First-principles data

[rigid-ion Morse (force field)] antipolar orthorhombic zirconium dioxide, strained +4.5% in shear between [010] and [001]: energy relative to the unstrained cell = 11.34 meV/atom, shear stress = 7.081 GPa
[MACE-MPA-0 (machine-learned potential)] monoclinic Co2Pd2Ni3 in Cm, #8, strained +1.5% in shear between [010] and [100]: energy relative to the unstrained cell = 1.032 meV/atom, shear stress = 1.780 GPa
[r²SCAN] tetragonal Cd2Hg2ZnSe5 in I-4m2, #119, +2% [001] uniaxial strain, lateral dimensions fixed: energy relative to the unstrained cell = 2.111 meV/atom, uniaxial stress, positive in tension = 1.321 GPa
[PET-OMAD-S (machine-learned potential)] orthorhombic La2CuSn6 in Amm2, #38, +2% (001) biaxial strain: energy relative to the unstrained cell = 6.616 meV/atom, mean in-plane stress, positive in tension = 1.912 GPa
[PET-OMAD-S (machine-learned potential)] orthorhombic TiPt3Al5 in Imm2, #44, under uniaxial strain of +3% in the [100] direction: energy relative to the unstrained cell = 5.497 meV/atom, uniaxial stress, positive in tension = 3.661 GPa
[PET-OMat-S+D3(BJ) (machine-learned potential)] orthorhombic Cs2K4I5Br in Amm2, #38, strained +5.4% in shear between [001] and [010]: energy relative to the unstrained cell = 1.019 meV/atom, shear stress = 0.133 GPa
[PET-OMat-S (machine-learned potential)] γ-Au9In4, +1.5% (001) biaxial strain: energy relative to the unstrained cell = 1.000 meV/atom, mean in-plane stress, positive in tension = 0.566 GPa
[rVV10] SiH3F in P21/c, +2.25% shear strain between [001] and [010]: energy relative to the unstrained cell = 0.040 meV/atom, shear stress = 0.043 GPa
[EAM (force field)] monoclinic Ti2CuAl in P2_1/m, #11, under uniaxial strain of +2.4% in the [100] direction (remark: doubtful: it relaxed to a cell whose proportions differ from the given one's by over 8%): energy relative to the unstrained cell = 0.742 meV/atom, uniaxial stress, positive in tension = 0.585 GPa
[PET-OMAD-S+D3(BJ) (machine-learned potential)] orthorhombic aluminum selenide (Al2Se3) in Pna2_1, #33, under uniaxial strain of +0.8% in the [100] direction: energy relative to the unstrained cell = 0.411 meV/atom, uniaxial stress, positive in tension = 0.730 GPa
[PET-OMAD-S (machine-learned potential)] Mg6Rh2Pt in P-3m1, +1% biaxial strain in the (0001) plane: energy relative to the unstrained cell = 1.976 meV/atom, mean in-plane stress, positive in tension = 1.877 GPa
[r²SCAN] monoclinic In2Al6AsPSb6 in Cm, #8, biaxially strained by -4.5% in the (001) plane, cell otherwise fixed (remark: doubtful: two programs disagree under PBEsol): energy relative to the unstrained cell = 55.56 meV/atom